Lu2S3 (space group No. 166), element: S | r2SCAN+D4 | energy of a vacancy of S in a face: 4.78 eV
Ni(NO3)2 (space group No. 2) | r2SCAN+U+rVV10 | largest atomic moment: 1.70 μB | magnetisation: 0.00 T | lead of parallel spins over the best other order: -5 meV per magnetic atom